Computed values

Task: estimate the LAK on r2SCAN geometries result for a Zn atom (with a share of the trapped electrons; neighbours O at 2.01, 2.02 and 2.04 Å; nearest metal In at 2.65 Å; 1.52 Å from the defect) at an O vacancy (charge 0; the missing O was bonded to 2 In, 1 Ga and 1 Zn; nearest metals Zn at 1.5 Å, In at 1.9 Å, Ga at 2.1 Å, In at 3.0 Å and Ga at 3.6 Å) in a-InGaZnO4 obtained at a quenching rate of 3 K ps⁻¹ (remark: such values missed their lab check; a learned potential made the glass; includes a lasting rearrangement of the glass).
Answer: ⁶⁷Zn quadrupole coupling C_Q (eQV_zz/h) 21.6 MHz and quadrupole asymmetry parameter η 0.27

Task: estimate the r²SCAN result for the recoil ejection of SiF from the surface of initially bare Si(100), with buckled dimers (p(2×2)), then modified (added HF: 3.4 per nm²) (kick along the outward normal to the group SiF as a whole, which has 3 Si-Si bonds to the surface and whose Si lies 1.51 Å below the highest atom, 1.18 nm² cell at 0 K).
Answer: mean length of its Si-Si bonds to the surface (before the kick) 2.37 Å, Si-F bond length within the group (before the kick) 1.62 Å and total Bader charge of the group before recoil -0.08 e

Q: What does r2SCAN+rVV10 give for an N atom (in C2H6N; bonded to 2 C, and to Al of the surface) of reacted Ta(NMe2)5 (split into C8H24N4Ta (on Al and O) and C2H6N (on Al)) on bare (0001) surface of α-Al2O3 (coverage = 0.73/nm2) (remark: other products may be lower)?
A: The N-C bond distance is 1.44 angstrom, the adsorbate–surface N–Al bond length is 1.84 angstrom and the height relative to the topmost heavy atom of the surface before adsorption is 2.3 angstrom.

Task: estimate the r2SCAN + spin-orbit coupling + Boltzmann transport with a constant mean free path result for Os3MgB4 (space group Cmcm, orthorhombic) (r²SCAN geometry, a < c < b setting) (remark: not checked against measurements).
Answer: transverse orbital magnetoresistance Δρ/ρ at Bλ = 100 T nm (averaged over three axes) 1.0 %, transverse orbital magnetoresistance Δρ/ρ at Bλ = 1000 T nm (averaged over three axes) 39 %, longitudinal Lorentz-force magnetoresistance Δρ/ρ0 (three-axis mean, B × mean free path = 100 T nm) 0.25 % and longitudinal Lorentz-force magnetoresistance Δρ/ρ0 (three-axis mean, B × mean free path = 1000 T nm) 7.2 %

Q: What does ωB97M-V//r2SCAN+rVV10 give for the etch step (*O)3Si(CH3) + F(g) → (*O)3Si(CH2•) + HF(g) (F• taking H) on OH-terminated α-cristobalite SiO2(101) (4.9 single silanols/nm²) (1.63 nm² slab cell) (remark: r2SCAN+rVV10 missed its lab check on barriers; no saddle was found; semilocal DFT tends to lower or remove radicals' barriers)?
A: The overall energy barrier, desorption included (largest energy rise from any state to any later state) is 0.54 eV.

Q: What does PBE0-D3(BJ) give for the gas-phase reaction Rh(MeCp)(C4H6) → Rh(MeCp) + butadiene (C4H6: butadiene)?
A: The shortest Rh-C distance to the leaving ligand in the reactant is 2.092 angstrom, the longest Rh-C contact to the leaving ligand before dissociation, in the reactant is 2.124 angstrom, the total WMBO to the leaving ligand is 1.86, the atoms-in-molecules (AIM) charge on the leaving ligand in the reactant is -0.27 e and the electronic dissociation energy to unrelaxed fragments is 521 kJ/mol.

Task: estimate the r2SCAN + T-matrix and Boltzmann transport result for a Sn_As center in zinc-blende InAs (space group F-43m, cubic) (q = -1, defect density 1×10²⁰ cm⁻³, without phonon-carrier scattering) (remark: this method missed its lab check on dopants that give free carriers; the host's gap nearly or wholly closes in this functional).
Answer: average defect scattering rate of 0.5 THz phonons from mass contrast alone 0.0096 ns⁻¹, average defect scattering rate of 1 THz phonons from mass contrast alone 0.29 ns⁻¹, average defect scattering rate of 1.5 THz phonons from mass contrast alone 4.3 ns⁻¹ and average defect scattering rate of 2 THz phonons from mass contrast alone 2.0 ns⁻¹

Q: What does RPBE//r2SCAN+rVV10 give for the reaction Cl(g) → Cl(surface) on Cl adsorbed on clean Pt(111), coverage 5.0 nm⁻² (0.80 nm² slab cell) (remark: r2SCAN+rVV10 missed its lab check; r2SCAN+rVV10's magnetism here may be an artefact)?
A: The mean energy of reaction for building up this coverage from zero is -2.15 eV.

Task: estimate the PBEsol ΔSCF on r2SCAN+rVV10 geometries result for a surface O atom (bonded to O and 3 Ti; 0.5 Å below the adsorbate-free surface's top heavy atom; one of 2 alike) beside reacted F2 (split into 2 × F (on Ti)) on clean (101) face of TiO2 in the anatase structure (coverage = 0.86/nm2) (remark: its lab check passed, but had no case like this; other products may be lower; less sure, as electrons probably drifted into a level that the hole pulls down).
Answer: O 1s XPS peak position on a binding-energy scale zeroed at the adsorbate-free surface's vacuum level and calibrated with one measured line 538.10 eV and O 1s relative binding energy (substrate line set to zero) 2.43 eV

Task: estimate the RPBE result for L12 Sn3La (remark: not checked against measurements; the lattice has imaginary phonons at 295 K in one or more functionals).
Answer: Drude plasma frequency squared, (ħω_p,D)² 45.2 eV²

Q: What does RPBE//rev-vdW-DF2 give for the reaction CH3C(CH)CH2* → CH3C(C)CH2* + H* on Al-terminated Al3Ta(110)?
A: The activation energy (Ea) relative to the adsorbed reactant state is 0.95 eV.

Q: What does BEEF-vdW on rev-vdW-DF2 geometries give for an ordered monolayer of the phosphonic acid C11H25O4P (R-PO(OH)2 → RPO3H* + H*, R = 11-hydroxyundecyl, H* on a surface anion) on clean monoclinic HfO2(001) (coverage 2.53 molecules nm⁻², 2 per surface cell) (remark: not checked against measurements; protons moved, so the layer isn't quite the equation's product; includes a rearrangement of the surface)?
A: The monolayer formation energy per molecule from the uncoated substrate and the vapor (negative values favorable) is -3.49 eV.

Task: estimate the PBEsol + Boltzmann transport result for CaCu5-type SrCu5 (space group P6/mmm) (remark: the same calculation in r2SCAN missed its lab check).
Answer: phonon-limited electron mean free path at 295 K along the a axis, calculated as ρλ divided by the phonon-limited resistivity 9.62 nm, electron mean free path λ along c at 295 K, from the ρλ product and the phonon-limited resistivity 9.81 nm, current-weighted electron mean free path along the a axis at 295 K 11.5 nm and current-weighted electron mean free path along the c axis at 295 K 10.6 nm

Q: What does harmonic transition-state theory on RPBE//rev-vdW-DF2 give for the dissociation step *CHNH → *CH + *NH on the (10-15) facet of Ru?
A: The log10 k_fwd (s⁻¹) at 200 °C is 4.7, the log10 k_fwd (s⁻¹) at 300 °C is 6.2, the log10 k_fwd (s⁻¹) at 400 °C is 7.3 and the log10 of the reverse rate constant in s⁻¹ at 300 °C, per site at unit coverages is 0.3.

Task: estimate the rev-vdW-DF2//r2SCAN+rVV10 result for the reaction MoCl4* + H2 → MoHCl3* + HCl on hydroxylated monoclinic ZrO2(-111), with 4.5 bridging OH per nm², carrying the product of MoCl5 → MoCl4* + Cl* (in-plane cell area 1.33 nm²) (remark: not checked against measurements; the precursor's own reaction is doubtful; the reference surface relaxed to a lower form).
Answer: adsorbed-product state energy with respect to the isolated reactants 1.27 eV, E(separated products) − E(separated reactants) 1.55 eV and product desorption energy 0.27 eV

Task: estimate the r2SCAN with HSE06 band edges result for Ru on Al's site in wurtzite AlN (space group P63mc) (remark: such peaks were too low in GaN).
Answer: peak emission energy Eem for hole capture at charge 0 (if radiative) 2.22 eV

Q: What does PBE0-D3(BJ) give for gaseous Rh(allyl)(CO)3?
A: The shortest Rh-C distance, centre to ligand is 1.905 angstrom, the longest Rh-C bond length, centre to ligand is 2.204 angstrom, the q(Rh) of the central atom, IAO is 0.65 e and the q_Bader(Rh), central atom is 0.48 e.

Task: estimate the GGA-PBEsol result for HfO2:Pr (6.25 cat%) in the monoclinic P21/c phase with compensating V_O on 1.56% of sites (fully relaxed Hf30Pr2O63 supercell, one special quasi-random structure).
Answer: mean static dielectric constant at fixed strain 18.7, smallest eigenvalue of the static εr tensor at zero strain change 15.6, median principal value of the static relative permittivity tensor, constant strain 19.5 and highest principal static relative permittivity at constant strain 21.1

Task: estimate the r2SCAN on r2SCAN+rVV10 geometries result for a surface Mo atom (bonded to 2 O and 10 Mo, and to N of the adsorbate; 1.0 Å below the adsorbate-free surface's top heavy atom) beside intact adsorbed imidazole on Mo(110) with one threefold-site O atom per two top-layer Mo atoms (2×1 periodicity) (coverage = 0.89/nm2) (remark: at best metastable, as a reacted form is lower).
Answer: net Bader charge of the molybdenum atom in the ground state 0.79 e and Bader charge on Mo in the core-hole state, including the charge of the hole 0.32 e

Q: What does B2GP-PLYP-D3(BJ)//ωB97X-D3(BJ) give for the gas-phase dissociative ionization e⁻ + FeCpCl(CO)2 → FeCpCl(CO)⁺ + CO + 2 e⁻ (remark: not checked against measurements; spin-contaminated)?
A: The reaction threshold energy from thermochemistry at 0 K is 9.35 eV.

Q: What does HSE give for V-doped t-HfO2 (P42/nmc) with 12.5% of cation sites substituted and 3.12% of cation sites vacant for charge compensation (fully relaxed Hf27V4O64 supercell, one special quasi-random structure) (remark: not checked against measurements; the tetragonal cell is distorted, and is tetragonal only on average)?
A: The mean high-frequency relative permittivity is 4.53.

Task: estimate the r²SCAN result for an O atom (bonded to 1 In, 1 Ga and 2 Zn at 1.88 to 2.18 Å) in a-InGaZnO (In:Ga:Zn = 2:2:1) (defect-free, melt-quenched sample 2) (remark: such values missed their lab check; a learned potential made the glass).
Answer: ¹⁷O quadrupole coupling constant (C_Q) 2.37 MHz and quadrupole asymmetry parameter η 0.50

Q: What does HSE give for an O vacancy near the interface of SiO2 on the polar faces of GaN (2.7 Å into the amorphous SiO2 from interface 2, the N face, (000-1), of GaN against SiO2, at a site bonded to 2 Si) (remark: one site in one model)?
A: The total spin magnetization in charge state +1 is 1 μ_B, the closest Si–Si distance across the vacancy at charge +1 is 3.58 angstrom and the maximum Hirshfeld spin moment on a single atom (Si), charge state +1 is 0.64 μ_B.

Q: What does ωB97M-V//ωB97X-D3(BJ) give for the gas-phase dissociative ionization e⁻ + SiH2F(NsBu2) → SiH2(NsBu2)⁺ + F + 2 e⁻ (remark: not checked against measurements)?
A: The reaction threshold energy from thermochemistry at 0 K is 12.55 eV.

Task: estimate the ωB97M(2)//PBE0-D3(BJ) result for the gas-phase reaction Mg(NMe2)2 → MgH(NMe2) + MeN=CH2 (remark: not checked against measurements).
Answer: reaction enthalpy change, ΔH_rxn (298 K) 129.9 kJ/mol

Task: estimate the PBE0-D3(BJ)//ωB97X-D3(BJ) result for the gas-phase dissociative electron attachment e⁻ + iPrOH → (CH3)2COH + H⁻ (parent molecule: isopropanol) (remark: not checked against measurements).
Answer: reaction threshold energy from thermochemistry at 0 K 3.16 eV

Task: estimate the transition-state theory on ωB97M-V//PBE0-D3(BJ) result for the gas-phase reaction AuMe3(PMe3) + H2O → AuMe2(OH)(PMe3) + CH4 (remark: not checked against measurements; the barrier from the reactants' complex may be much higher).
Answer: base-10 logarithm of the per-molecule reaction rate in s⁻¹ at 200 °C and p(co-reactant) = 100 Pa -12.1, base-10 logarithm of the per-molecule reaction rate in s⁻¹ at 300 °C and p(co-reactant) = 100 Pa -9.5 and base-10 logarithm of the per-molecule reaction rate in s⁻¹ at 400 °C and p(co-reactant) = 100 Pa -7.7

Q: What does rev-vdW-DF2 give for an adlayer of atomic N on Ni-terminated δ-Ni2Si(100) (axes b < a < c) (1.05 nm² cell) (remark: the surface itself rearranges; at best metastable in rev-vdW-DF2; may be far too high, as forms that rebuild the surface were set aside)?
A: The Φ at 11.5 adsorbates per nm² is 6.25 eV and the average net Bader charge on each adsorbate at 11.5 nm^-2 is -1.45 e.

Q: What does r2SCAN+rVV10 give for the wurtzite polymorph of GaN with As substituting for 8.33 of every 100 anions (relaxed lattice, Ga48N44As4 simulation cell)?
A: The average Bader charge of Ga is 1.59 e, the average Bader charge of N is -1.65 e and the average Bader charge of As is -1.05 e.

Task: estimate the PBEsol on r2SCAN geometries result for an Ru atom dissolved interstitially in amorphous GeSe2 (averaged over the lowest-energy site in each cell) (remark: not checked against measurements; a learned potential made the glass; the guest binds to a flaw of the glass in some cells; an electronic state is unsure; this method may prefer other sites; inside a band).
Answer: (0/1-) level relative to the valence band maximum 0.99 eV

Task: estimate the r2SCAN with a full core hole result for the O atom (of those within 4 Å) whose 1s level changes most at an O vacancy (charge +2) in a-InGaZnO (In:Ga:Zn = 5:1:3) (remark: such values missed their lab check; a learned potential made the glass; some sites aren't minima in HSE06; some sites include a lasting rearrangement of the glass).
Answer: ⟨ΔE_centroid⟩ (O K-edge XAS, same atom with defect minus without, mean over 16 sites) 0.04 eV, lowest value over 16 sites of the oxygen K-edge X-ray absorption centroid shift, referenced to the same atom without the defect -0.38 eV, maximum signed shift among 16 sites of the O K-edge NEXAFS centroid from that of the same atom in the defect-free cell 0.60 eV, SD (1σ) of the shift in O K-edge XANES centroid energy over 16 sites 0.27 eV, O K-edge absorption centroid shift relative to the same atom without the defect, averaged over the 3 sites coordinated by 2 In and 2 Zn 0.17 eV and O K-edge absorption centroid shift relative to the same atom without the defect, averaged over the 4 sites coordinated by 3 In and 1 Zn -0.13 eV

Q: What does r²SCAN give for a Ga atom (bonded to 5 O; 3.24 Å from the defect) at an O vacancy (charge +2; the missing O was bonded to 3 In and 1 Zn; nearest metals Zn at 2.1 Å, In at 2.4 Å, In at 2.7 Å, In at 2.8 Å and Ga at 3.2 Å) in a-InGaZnO (In:Ga:Zn = 4:1:1) (remark: such values missed their lab check; a learned potential made the glass; includes a lasting rearrangement of the glass; the sign means little, as η is near 1)?
A: The ⁷¹Ga quadrupolar coupling constant C_Q is -14.9 MHz and the quadrupole asymmetry parameter η is 0.91.